- the reaction CHCHCH* → C2H2* + CH* on Ni/Si-terminated NiSi(111) precovered with 13.0 Si per nm², 1.16 nm² cell: harmonic transition-state theory on RPBE//rev-vdW-DF2 log10(k_f/s⁻¹) at 200 °C -5.3, log10(k_f/s⁻¹) at 300 °C -2.1, log10(k_f/s⁻¹) at 400 °C 0.2, common logarithm of the rate constant of the back reaction in s⁻¹ per site, at 300 °C and unit coverages 1.9
- the reaction Ru(cyclo[CCHCHCHCHCH])(chd)* → Ru(chd)* + cyclo[CCHCHCHCHCH]* on Ru(10-15), chd: 1,3-cyclohexadiene: harmonic transition-state theory on RPBE//rev-vdW-DF2 log10(k_f/s⁻¹) at 200 °C 1.2, log10(k_f/s⁻¹) at 300 °C 3.3, log10(k_f/s⁻¹) at 400 °C 4.7, common logarithm of the rate constant of the back reaction in s⁻¹ per site, at 300 °C and unit coverages 1.0
- surface reaction CH2CHCH(ads) + O(ads) → CHCHCH(ads) + OH(ads) on Rh(211): harmonic transition-state theory on RPBE//rev-vdW-DF2 log10 of the forward rate constant in s⁻¹ at 200 °C, per site at unit coverages -0.6, log10 of the forward rate constant in s⁻¹ at 300 °C, per site at unit coverages 1.7, log10 of the forward rate constant in s⁻¹ at 400 °C, per site at unit coverages 3.4, common logarithm of the rate constant of the back reaction in s⁻¹ per site, at 300 °C and unit coverages -0.3
- the reaction Si(CH3)(OC(CH3)(CHC(CH3)(O)))* → acac* + SiCH3* on Ni(111), acac: acetylacetonate: harmonic transition-state theory on rev-vdW-DF2 (remark: this method missed its lab check on barriers; the saddle has no imaginary mode on a rigid slab) log10(k_f/s⁻¹) at 200 °C 5.4, log10(k_f/s⁻¹) at 300 °C 6.7, log10(k_f/s⁻¹) at 400 °C 7.6, common logarithm of the rate constant of the back reaction in s⁻¹ per site, at 300 °C and unit coverages 9.0
- dissociation of adsorbed N2 into 2 adsorbed N atoms on Mo(110): harmonic transition-state theory on rev-vdW-DF2 (remark: this method missed its lab check on barriers) log10(k_f/s⁻¹) at 200 °C 7.3, log10(k_f/s⁻¹) at 300 °C 8.4, log10(k_f/s⁻¹) at 400 °C 9.2, common logarithm of the rate constant of the back reaction in s⁻¹ per site, at 300 °C and unit coverages -8.9, log10 γ at 300 °C, γ = reaction probability per gas-surface collision 0.0
- the reaction Mo(CO)6* → Mo(CO)5* + CO* on Si-terminated tetragonal MoSi2(112): harmonic transition-state theory on r2SCAN+rVV10//rev-vdW-DF2 (remark: the same calculation in rev-vdW-DF2 missed its lab check on barriers) log10(k_f/s⁻¹) at 200 °C 4.2, log10(k_f/s⁻¹) at 300 °C 5.6, log10(k_f/s⁻¹) at 400 °C 6.6, common logarithm of the rate constant of the back reaction in s⁻¹ per site, at 300 °C and unit coverages 0.5, log10 γ at 300 °C, γ = reaction probability per gas-surface collision -7.5
- the reaction AlHF* → AlF* + H* on Al-terminated RuAl(100): harmonic transition-state theory on optB88-vdW//rev-vdW-DF2 (remark: the same calculation in rev-vdW-DF2 missed its lab check on barriers) log10(k_f/s⁻¹) at 200 °C 5.8, log10(k_f/s⁻¹) at 300 °C 7.1, log10(k_f/s⁻¹) at 400 °C 8.0, common logarithm of the rate constant of the back reaction in s⁻¹ per site, at 300 °C and unit coverages 11.1
- CH3* → CH2* + H* on Si-terminated HfSi(210) (b < c < a): harmonic transition-state theory on optB88-vdW//rev-vdW-DF2 (remark: the same calculation in rev-vdW-DF2 missed its lab check on barriers) log10(k_f/s⁻¹) at 200 °C 5.5, log10(k_f/s⁻¹) at 300 °C 6.8, log10(k_f/s⁻¹) at 400 °C 7.8, common logarithm of the rate constant of the back reaction in s⁻¹ per site, at 300 °C and unit coverages 4.3
- surface reaction WOCl4(ads) + Al(ads) → WOCl3(ads) + AlCl(ads) on W(110): harmonic transition-state theory on r2SCAN+rVV10//rev-vdW-DF2 (remark: the same calculation in rev-vdW-DF2 missed its lab check on barriers; the barrier may be too low, as DFT didn't follow the whole path) log10 of the forward rate constant in s⁻¹ at 200 °C, per site at unit coverages 10.4, log10 of the forward rate constant in s⁻¹ at 300 °C, per site at unit coverages 10.9, log10 of the forward rate constant in s⁻¹ at 400 °C, per site at unit coverages 11.2, common logarithm of the rate constant of the back reaction in s⁻¹ per site, at 300 °C and unit coverages 0.6
- the reaction C2H6* → 2 CH3* on N/Ti-terminated TiN(100): harmonic transition-state theory on RPBE//rev-vdW-DF2 (remark: the reactant is unbound in this method, so this means little) log10(k_f/s⁻¹) at 200 °C -20.9, log10(k_f/s⁻¹) at 300 °C -15.2, log10(k_f/s⁻¹) at 400 °C -11.1
- SiBrI2* → SiI2* + Br* on C49 TiSi2(021) (Si-terminated, a < c < b setting): harmonic transition-state theory on r2SCAN+rVV10//rev-vdW-DF2 (remark: the same calculation in rev-vdW-DF2 missed its lab check on barriers; the surface itself rearranges; an adsorbate has partly split; the barrier may be far too high, as the path may not begin at the reactant's lowest pose; an earlier saddle may be higher) log10(k_f/s⁻¹) at 200 °C 7.2, log10(k_f/s⁻¹) at 300 °C 8.2, log10(k_f/s⁻¹) at 400 °C 8.8
- dissociation of adsorbed CHCHCHC into adsorbed CCHCHC and an adsorbed H atom on Al-terminated γ-TiAl(110): harmonic transition-state theory on r2SCAN+rVV10//rev-vdW-DF2 (remark: the same calculation in rev-vdW-DF2 missed its lab check on barriers; the slab's lower magnetic state isn't used) log10(k_f/s⁻¹) at 200 °C 7.7, log10(k_f/s⁻¹) at 300 °C 8.7, log10(k_f/s⁻¹) at 400 °C 9.4, common logarithm of the rate constant of the back reaction in s⁻¹ per site, at 300 °C and unit coverages 4.5
- reaction cyclo[CH(SiCl2)CHCHCHCH]* → cyclo[CH(SiCl)CHCHCHCH]* + Cl* on Si-terminated NiSi2(111): harmonic transition-state theory on r2SCAN+rVV10//rev-vdW-DF2 (remark: the same calculation in rev-vdW-DF2 missed its lab check on barriers) log10(k_f/s⁻¹) at 200 °C 2.4, log10(k_f/s⁻¹) at 300 °C 4.2, log10(k_f/s⁻¹) at 400 °C 5.5, common logarithm of the rate constant of the back reaction in s⁻¹ per site, at 300 °C and unit coverages 5.2
- the reaction TaH2(Cp)* → TaH2* + (Cp)* on Si-terminated TaSi2(10-12): harmonic transition-state theory on optB88-vdW//rev-vdW-DF2 (remark: the same calculation in rev-vdW-DF2 missed its lab check on barriers; the surface itself rearranges; the path may rise further; the barrier may be far too high, as the path may not begin at the reactant's lowest pose; only an estimate, as no saddle converged) log10(k_f/s⁻¹) at 200 °C -13.3, log10(k_f/s⁻¹) at 300 °C -8.6, log10(k_f/s⁻¹) at 400 °C -5.3, common logarithm of the rate constant of the back reaction in s⁻¹ per site, at 300 °C and unit coverages 8.0
- the reaction CCCCC* → CCC* + C2* on Al-terminated θ-CuAl2(001): harmonic transition-state theory on r2SCAN+rVV10//rev-vdW-DF2 (remark: the same calculation in rev-vdW-DF2 missed its lab check on barriers; the surface itself rearranges) log10(k_f/s⁻¹) at 200 °C -4.1, log10(k_f/s⁻¹) at 300 °C -1.2, log10(k_f/s⁻¹) at 400 °C 0.8, common logarithm of the rate constant of the back reaction in s⁻¹ per site, at 300 °C and unit coverages 4.7
- SiBr2Cl(ads) → SiBrCl(ads) + Br(ads) on Si-terminated tetragonal WSi2(112): harmonic transition-state theory on rev-vdW-DF2 (remark: this method missed its lab check on barriers) log10(k_f/s⁻¹) at 200 °C 11.4, log10(k_f/s⁻¹) at 300 °C 11.6, log10(k_f/s⁻¹) at 400 °C 11.7, common logarithm of the rate constant of the back reaction in s⁻¹ per site, at 300 °C and unit coverages 7.3
- reaction AlCpCl* → AlCl* + (Cp)* on Al/Ni-terminated NiAl(110): harmonic transition-state theory on r2SCAN+rVV10//rev-vdW-DF2 (remark: the same calculation in rev-vdW-DF2 missed its lab check on barriers) log10(k_f/s⁻¹) at 200 °C 9.7, log10(k_f/s⁻¹) at 300 °C 10.1, log10(k_f/s⁻¹) at 400 °C 10.4, common logarithm of the rate constant of the back reaction in s⁻¹ per site, at 300 °C and unit coverages 10.3
- iodine-assisted abstraction NH3* + I* → NH2* + HI* on Ni-terminated δ-Ni2Si(100) (axes b < a < c): harmonic transition-state theory on optB88-vdW//rev-vdW-DF2 (remark: the same calculation in rev-vdW-DF2 missed its lab check on barriers) log10 of the forward rate constant in s⁻¹ at 200 °C, per site at unit coverages -6.9, log10 of the forward rate constant in s⁻¹ at 300 °C, per site at unit coverages -3.6, log10 of the forward rate constant in s⁻¹ at 400 °C, per site at unit coverages -1.3, common logarithm of the rate constant of the back reaction in s⁻¹ per site, at 300 °C and unit coverages 9.9
- splitting of an adsorbed Si2H6 molecule into 2 SiH3 adspecies on Co/Si-terminated CoSi(100): harmonic transition-state theory on optB88-vdW//rev-vdW-DF2 (remark: the same calculation in rev-vdW-DF2 missed its lab check on barriers; it probably has a faster way to split) log10(k_f/s⁻¹) at 200 °C 7.0, log10(k_f/s⁻¹) at 300 °C 7.9, log10(k_f/s⁻¹) at 400 °C 8.5, common logarithm of the rate constant of the back reaction in s⁻¹ per site, at 300 °C and unit coverages 7.4, log10 γ at 300 °C, γ = reaction probability per gas-surface collision 0.0
- the reaction CH3NHCH* → CH3NHC* + H* on Al/Co-terminated CoAl(110): harmonic transition-state theory on RPBE//rev-vdW-DF2 (remark: the saddle is mainly another motion than the bond's breaking) log10(k_f/s⁻¹) at 200 °C 11.9, log10(k_f/s⁻¹) at 300 °C 12.2, log10(k_f/s⁻¹) at 400 °C 12.4, common logarithm of the rate constant of the back reaction in s⁻¹ per site, at 300 °C and unit coverages 0.2
- cyclo[CCH2CH2CHCHCH2CH2CH]* + O* → cyclo[CCH2CH2CCHCH2CH2CH]* + OH* on Ir(211): harmonic transition-state theory on optB88-vdW//rev-vdW-DF2 (remark: the same calculation in rev-vdW-DF2 missed its lab check on barriers) log10 of the forward rate constant in s⁻¹ at 200 °C, per site at unit coverages -3.9, log10 of the forward rate constant in s⁻¹ at 300 °C, per site at unit coverages -0.9, log10 of the forward rate constant in s⁻¹ at 400 °C, per site at unit coverages 1.2, common logarithm of the rate constant of the back reaction in s⁻¹ per site, at 300 °C and unit coverages -1.4
- decomposition of chemisorbed or physisorbed CH3N(CH)CH3 to surface-bound CH3N(C)CH3 and H on Al/Rh-terminated RhAl(110): harmonic transition-state theory on RPBE//rev-vdW-DF2 log10(k_f/s⁻¹) at 200 °C 7.6, log10(k_f/s⁻¹) at 300 °C 8.6, log10(k_f/s⁻¹) at 400 °C 9.2, common logarithm of the rate constant of the back reaction in s⁻¹ per site, at 300 °C and unit coverages 4.5
- Cl atom transfer from adsorbed Si2Cl6 to the Si-terminated Mo3Si(110) surface, leaving SiCl2SiCl3*: harmonic transition-state theory on optB88-vdW//rev-vdW-DF2 (remark: the same calculation in rev-vdW-DF2 missed its lab check on barriers; DFT didn't follow the whole path) log10(k_f/s⁻¹) at 200 °C 11.6, log10(k_f/s⁻¹) at 300 °C 11.7, log10(k_f/s⁻¹) at 400 °C 11.8, common logarithm of the rate constant of the back reaction in s⁻¹ per site, at 300 °C and unit coverages 0.2, log10 γ at 300 °C, γ = reaction probability per gas-surface collision -0.1
- Br atom transfer from adsorbed Al(CH3)2BrCl to the Al-terminated Al3Ta(110) surface, leaving Al(CH3)2Cl*: harmonic transition-state theory on RPBE//rev-vdW-DF2 log10(k_f/s⁻¹) at 200 °C 6.5, log10(k_f/s⁻¹) at 300 °C 7.6, log10(k_f/s⁻¹) at 400 °C 8.4, common logarithm of the rate constant of the back reaction in s⁻¹ per site, at 300 °C and unit coverages 7.3
- surface reaction N2(ads) → 2 N(ads) on Si-terminated IrSi(011) (lattice constants b < a < c): harmonic transition-state theory on optB88-vdW//rev-vdW-DF2 (remark: the same calculation in rev-vdW-DF2 missed its lab check on barriers; a much lower path may exist) log10(k_f/s⁻¹) at 200 °C -23.3, log10(k_f/s⁻¹) at 300 °C -17.6, log10(k_f/s⁻¹) at 400 °C -13.6, common logarithm of the rate constant of the back reaction in s⁻¹ per site, at 300 °C and unit coverages -0.1, log10 γ at 300 °C, γ = reaction probability per gas-surface collision -29.6
- the reaction Mo(NH2)F4* → Mo(NH)F4* + H* on Mo/N-terminated β-Mo2N(001): harmonic transition-state theory on RPBE//rev-vdW-DF2 log10(k_f/s⁻¹) at 200 °C 0.6, log10(k_f/s⁻¹) at 300 °C 2.8, log10(k_f/s⁻¹) at 400 °C 4.3, common logarithm of the rate constant of the back reaction in s⁻¹ per site, at 300 °C and unit coverages 1.7